Calculated properties

Formula; Case; Method; Remark; Shortest distance from the molecule's O to the surface's H [Å]; Net Bader charge of the adsorbed molecule [e]
amorphous SiO₂ film surface with an areal OH density of 4.1/nm²; bis(1-dimethylamino-2-propoxo)nickel adsorbed, 1.45 nm² supercell; r2SCAN+rVV10; "one patch of a glass that a learned potential made; the slab has a lower form"; 1.37; 0.19